compound, system, theory, remark, result
amorphous phase of In-Ga-Zn-O with 2:1:1 cation stoichiometry, "O atom (bonded to 2 Ga and 1 Zn; 3.63 Å from the defect) at interstitial H (charge -1; as a hydroxyl; nearest metals In at 2.6 Å, In at 2.6 Å, Ga at 2.6 Å, In at 3.0 Å and In at 3.1 Å)", LAK on r2SCAN geometries, "such values missed their lab check; a learned potential made the glass; it may ionize in a larger cell; metals trap two of the electrons, and in HSE06 such forms are almost never as stable as charge +1; includes a lasting rearrangement of the glass", quadrupole coupling C_Q of ¹⁷O 4.03 MHz
amorphous phase of In-Ga-Zn-O with 3:1:1 cation stoichiometry, "Zn atom (bonded to 5 O; 3.90 Å from the defect) at an O vacancy holding one H (charge -1; as H on metal; the missing O was bonded to 2 In and 1 Zn; nearest metals In at 1.6 Å, In at 2.1 Å, In at 2.2 Å, Zn at 2.6 Å and Zn at 3.1 Å)", r2SCAN, "not checked against measurements; a learned potential made the glass; it may ionize in a larger cell; metals trap two of the electrons, and in HSE06 such forms are almost never as stable as charge +1; without the cell's charged background, about 0.2 eV higher per unit of positive charge; with the core hole its sign may differ", initial-state Zn 1s binding-energy shift (relative to its element's mean in the defect-free film) -0.12 eV; initial-state Zn 1s binding-energy shift (relative to the same atom without the defect) 0.02 eV